Calculated properties

AM05 run on SnCdGe2As4 (I-4) (remark: doubtful: the cell and its end members may not have kept one structure) finished: energy relative to the composition-weighted average of CdGeAs2 and SnGeAs2 in their I-42d forms = 34.41 meV atom⁻¹